DFT results

Sr2PbTiO6 (I4/m) | RPBE (remark: doubtful: it includes the strain energy of another functional's geometry) | ΔH_f -2.20 eV/atom
B2NP (R3m) | PBEsol | ΔH_f -0.35 eV/atom
MgCdZnTe3 (P3m1) | r2SCAN | ΔH_f -0.71 eV/atom
ScGe₂GaTe₅ (#156) | rVV10 | ΔH_f -0.41 eV/atom
RuNiGa2 (P4/mmm) | PBEsol (remark: doubtful: it includes the strain energy of another functional's geometry) | ΔH_f -0.38 eV/atom
SnPb₂CGe₂ (#156) | r²SCAN+rVV10 (remark: doubtful: it includes the strain energy of another functional's geometry) | ΔH_f 0.77 eV/atom
In₃AuP₄ (indium gold phosphide) (#47) | PBEsol | ΔH_f 0.22 eV/atom
PbCuSe₂ (lead copper selenide) (#123) | PBEsol | ΔH_f -0.06 eV/atom
GaBNP (#187) | PBE+D3(BJ) | ΔH_f -0.08 eV/atom
GaAlBN₃ (#38) | PET-MAD-S 1.6 (machine-learned potential) (remark: doubtful: it includes the strain energy of another functional's geometry) | ΔH_f -0.69 eV/atom
Ti₂Pd₂AlP (titanium palladium aluminum phosphide) (#160) | PBEsol (remark: doubtful: it includes the strain energy of another functional's geometry) | ΔH_f -0.62 eV/atom
ZrS2, sheet | PBEsol | ΔH_f -1.66 eV/atom